Simulation summary

Formula, Symmetry, Case, Functional, Remark, Result, observed
Mg3Zn5S5Se3, P3m1, -, GGA-PBEsol, -, formation energy -0.98 eV/atom, -
Nb3VP4, P3m1, on the lattice of Hf3VP4, r²SCAN, without LO-TO splitting, highest zone-center phonon 348 cm-1, -
ZnGePSb, Cm, -, SG4, -, volume 23.5 Å³/atom, -
AuZr, Pmma, -, HSE, doubtful: it includes the strain energy of another functional's geometry, formation energy -0.49 eV/atom, -
CuPtBa₂N, P4/mmm, -, vdW-DF-cx, -, formation energy -0.52 eV/atom, -
Ta3NbGa4, Cm, -, r2SCAN+SOC, -, formation energy -0.31 eV/atom, -
AgNCO, Cmcm, -2% biaxial strain in the (100) plane, HSE06+D3, doubtful: it relaxed to a cell whose proportions differ from the given one's by over 8%, "theoretical smallest direct gap 3.865 eV; energy relative to the unstrained cell 1.049 meV/atom; mean in-plane stress, positive in tension -0.568 GPa", -
Y₂CSe, R-3m, -, vdW-DF3-opt1, -, volume 19.6 Å³/atom, -
α-TeO2, P41212, "-3% biaxial strain in the (110) plane, other dimensions held", r²SCAN, -, theoretical band gap 3.27 eV, "unstrained TeO2 (α, P41212): optical gap = 3.75 eV"
LaPrPt10, Immm, -, r²SCAN, -, volume 18.6 Å³/atom, -
Ca₃S₂Se, Immm, -, evGW0@r2SCAN, -, theoretical band gap 4.23 eV, -
W₂VN₃, Cm, -, AM05, -, density of states within about 0.2 eV of the Fermi level 0.510 states/eV per atom, -
CdRbSbBr₆, P312, -, optB88-vdW, doubtful: it includes the strain energy of another functional's geometry, formation energy -1.24 eV/atom, -
HgCaAsCl, R-3m, -, r2SCAN+D3(BJ), -, lowest optical phonon at the zone centre (negative if imaginary) 26.74 cm⁻¹, -
BaAg2SnS2Se2, C2, +2% biaxial strain in the (001) plane, r²SCAN, -, volume 27.6 Å³/atom, -
RuLaBa₂O₆, R-3, -, GGA-PBEsol, not the ground state, lattice constant a 6.049 Å; lattice constant c 14.50 Å; density 6.620 g/cm³; mean distance to the nearest neighbour 2.147 Å, -